We ran HSE on BaTm2O4 (Cmcm) (remark: 4f levels left out) and found that its calculated E_gap is 4.4 eV. We ran r²SCAN on the (0001) face of trigonal Ba₂RhPd (P3̄m1) (remark: perhaps lowered by a distortion) and found that its E_surf is 0.6 J m-2. When tetragonal Ti₂AuC (P4/nmm) is calculated with r²SCAN, the density is 9.19 g cm⁻³, the E_compound − E_competing phases is 68 meV/atom, the crystal binding energy relative to isolated atoms is 5.80 eV per atom and the N(EF) is 0.34 per eV per atom. When tetragonal Zr₂GeSiSe₂ (P4̄m2) is calculated with r²SCAN, the net spin moment is 0.0 μB/atom. We ran r2SCAN+U on FeGaCrO4 (Imma) and found that its mean atomic volume is 11 Å3/atom. We ran r2SCAN+U on the (0001) face of rhombohedral Al₃MoO₆ (R32) and found that its E_surf is 1.6 J m-2. We ran r2SCAN+rVV10 on orthorhombic NaLaCO₄ (Pnma) and found that its mean atomic volume is 11 Å3/atom. We ran r²SCAN on orthorhombic Li₂CuSiS₄ (Pmn2₁) and found that its K0 is 46 GPa. When the (100) face of orthorhombic GeSiH₂Cl₂ (Pmmn) is calculated with r²SCAN, the IP is 6.1 eV. We ran r²SCAN on hexagonal FeNiP (P6̄2m) and found that its net spin moment is 0.0 μB/atom. We ran r²SCAN on orthorhombic Cu₂₄Ge₇Sb (Imm2) and found that its calculated E_gap is 0.0 eV. We ran r2SCAN+rVV10 on monoclinic Ba₁₁Sb₄Te₅ (Cc) and found that its K0 is 29 GPa. We ran HSE on monoclinic Nd₂GaAlO₆ (P2₁/c) (remark: 4f levels left out) and found that its calculated E_gap is 6.2 eV. We ran r²SCAN on the (101) face of orthorhombic SrCu₆In₆ (Immm) and found that its E_surf is 0.8 J m-2. We ran r²SCAN on hexagonal Ba₂CoRuO₆ (P6₃/mmc) and found that its net spin moment is 0.0 μB/atom. We ran RPBE on the (001) surface of Dy2Pt6Ga (C2/m) and found that its hydrogen adsorption energy calculated with the RPBE functional is -0.13 eV, its adsorption energy of CH₃ calculated with the RPBE functional is 1.38 eV and its RPBE ΔΔE_ads (H − CH₃) is -1.51 eV. We ran r2SCAN+U+rVV10 on CaCu4O5 (Pmmn) and found that its K0 is 90 GPa. When TiNi14Si (P4/mmm) is calculated with r²SCAN, the formation energy per atom is -0.2 eV per atom. When triclinic Mo₄Tc₄Ge₈Si₈H (P1) (spin-restricted) is calculated with r²SCAN, the formation energy per atom is -0.2 eV per atom. We ran r2SCAN+rVV10, without spin-orbit coupling, averaged at 300 K, over all directions on orthorhombic germanium diselenide (GeSe₂) (Fdd2) and found that its avg. mh* is 5.47 m₀. We ran r2SCAN+rVV10 on cubic Ru₈PdZn₇Sb₈ (Fm3̄m) and found that its modulus of rigidity is 74 GPa and its modulus of elasticity is 188 GPa. When rhombohedral K₂LiTe (R3m) is calculated with r2SCAN+rVV10, the mean atomic volume is 43 Å3/atom. When tetragonal CoMnO₂ (I4̄2d) is calculated with r2SCAN+U, the density is 4.83 g cm⁻³ and the E_compound − E_competing phases is 19 meV/atom. When monoclinic LuWO₄ (P2/c) is calculated with r2SCAN+U, the surface oxygen vacancy formation energy is 5.10 eV. When Ti3Al5 (Pmmm) is calculated with r²SCAN, the mean atomic volume is 16 Å3/atom. When monoclinic RbKCuVSe₄ (C2/c) is calculated with r2SCAN+rVV10, the mean atomic volume is 28 Å3/atom. When hexagonal La₆PdGa₂ (P6̄2m) is calculated with r²SCAN, the modulus of rigidity is 16 GPa and the modulus of elasticity is 44 GPa. When orthorhombic GaSiHSe (Pnma) is calculated with r²SCAN, the calculated minimum direct band gap is 2.18 eV. When triclinic RbKPdTeO₅ (P1̄) is calculated with r²SCAN, the K0 is 37 GPa. We ran r²SCAN on cubic PtZn₃ (Pm3̄m) and found that its formation energy per atom is -0.4 eV per atom. When rhombohedral AgBi₂Te₄ (R3̄m) is calculated with r2SCAN+rVV10, the exfoliation energy is 23.1 meV Å⁻² and the E_exf (no vdW term) is 6.9 meV Å⁻². When the (211) face of cubic Rh₂MnPb (Fm3̄m) is calculated with r²SCAN, the E_surf is 1.5 J m-2.